| Crystal | Symmetry | System | Theory | Result | observed |
|---|---|---|---|---|---|
| V4C3Si | P63/mmc | on the lattice of Nb4C3Si | r²SCAN | DOS within ~0.4 eV of EF 0.869 states/eV per atom | - |
| vanadium platinum silicide VPtSi | F-43m, cubic | - | PW91 | net spin moment 0.33 Bohr magnetons per atom | - |
| Al8S3Se3Te2 | P3m1, trigonal | - | PBE+D3(BJ) | V/N 24.7 Å^3/atom | - |
| hexagonal-diamond Ge | - | - | GFN1-xTB (tight binding) | isotropic shear modulus μ (Hill approximation) 31.53 GPa; VRH-averaged elastic modulus E 82.24 GPa; elastic stiffness coefficient c11 115.7 GPa; elastic stiffness coefficient c12 54.46 GPa; elastic stiffness coefficient c13 40.16 GPa; elastic stiffness coefficient c33 128.1 GPa | Ge (Fd-3m): shear modulus 54.6 GPa, Young's modulus 132 GPa |